Computed values

| Compound | Symmetry | Case | Theory | Remark | Result |
|---|---|---|---|---|---|
| tetragonal Al2NiPt | I4/mmm | (100) facet, 8.3-Å-thick slab | r²SCAN | - | DOS within ~0.2 eV of E_F 0.338 states/eV per atom |
| tetragonal AgCuTi2 | P4mm | (110) facet, 6.7-Å-thick slab | r2SCAN+SOC | - | DOS within ~0.2 eV of E_F 1.021 states/eV per atom |
| VMn | Pm-3m | (110) surface, 4.0 Å film | PBEsol | doubtful | DOS within ~0.2 eV of E_F 1.248 states/eV per atom |
| O5Ta2 | - | (010) slab, approximately 13 Å thick, with Se on the outermost O sites | PBE | - | DOS within ~0.2 eV of E_F 0.381 states/eV per atom |
| hexagonal NZr | P6_3/mmc | (10-10) facet, 8.3-Å-thick slab | PBE | - | DOS within ~0.2 eV of E_F 0.387 states/eV per atom |
| orthorhombic H3MnSn | Cmcm | 2D sheet, 2L | PBE+D3(BJ) | doubtful | DOS within ~0.2 eV of E_F 0.265 states/eV per atom |
| TiNbRu2 | Fm-3m | (110) surface, 4.4 Å film | r²SCAN | doubtful | DOS within ~0.2 eV of E_F 0.809 states/eV per atom |
| WMo2 | Fmmm | - | PBE | - | DOS within ~0.2 eV of E_F 0.572 states/eV per atom |
| tetragonal CGeSi2 | P-4m2 | (100) facet, 8.7-Å-thick slab | optB88-vdW | - | DOS within ~0.2 eV of E_F 0.203 states/eV per atom |
| orthorhombic CoNiPt | Imm2 | (010) facet, 7.2-Å-thick slab | PBEsol | - | DOS within ~0.2 eV of E_F 1.346 states/eV per atom; near-E_F spin polarization -72.45 %; max. atomic spin moment m_s 2.017 Bohr magnetons |
| orthorhombic Ca2CuO3 | Immm | (001) facet, 6.0-Å-thick slab | r2SCAN+D3(BJ) | doubtful | DOS within ~0.2 eV of E_F 0.107 states/eV per atom |
| 2H-TaS2 | P63/mmc | sheet, 1 layer | PBE | - | DOS within ~0.2 eV of E_F 0.739 states/eV per atom |